compound & case & theory & remark & C_Q (e²qQ/h) of ¹⁷O [MHz] \\
\hline
amorphous InGaZnO4 quenched at 270 K/ps & O atom (bonded to 2 Ga and 2 Zn at 1.84 to 2.11 Å), quenched sample no. 2, free of defects & r²SCAN with semicore states & such values missed their lab check; a learned potential made the glass; the sign means little, as η is near 1 & -2.50 \\